Calculated properties

Pca2_1 ZrO$_2$ (111) slab in vacuum (6 cation layers), polar axis c, 1 × (OH⁻ on +P face, H⁺ on −P face) per 46 Å² cell, 2 Al on Zr sites and 1 O vacancy per cell, dopants in the outermost cation plane on the positive side by LDA on r2SCAN+rVV10 geometries (remark: not checked against measurements; includes a lasting rearrangement of the host) → energy to dissolve Al from α-alumina, with the displaced host cations forming monoclinic ZrO$_2$ 0.526 eV per Al
initially bare Al(110), then modified (added F: 13.3 per nm²), recoil ejection of F from the surface, kick along the outward normal to the F atom, which has 1 F-Al bond to the surface and is outermost, 0.90 nm² cell at 0 K by RPBE on r2SCAN geometries (remark: the same calculation in r2SCAN missed its lab check on differences between elements' cohesive energies) → vertical dissociation energy for removing a neutral fluorine atom at fixed geometry 6.75 eV
initially bare anatase TiO2(001), after adsorbing 10.9 HF per nm², removal of one surface atom as TiF4(g), 1.28 nm² cell by HSE06//r2SCAN+rVV10 (remark: not checked against measurements; a rebuilt layer, which a real surface needn't reach; an upper bound; the starting surface has a lower form) → ΔE$_{removal}$ at the most favorable site found, with any ligands drawn from the surface 2.23 eV
a regular Si-N bond near the interface of nitrided SiO2 on the polar faces of 4H-SiC, 0.3 Å into the amorphous SiO2 from interface 1, the Si face, (0001), of 4H-SiC against nitrided SiO2, total charge 0, reaction: among the atoms of Si-N + HCl, a step that breaks Si-C and Cl-H and forms Si-Cl, Si-C and N-H by r2SCAN+rVV10 (remark: one path at one site in one model; the reactants have a lower arrangement; not checked against measurements) → reaction energy -1.57 eV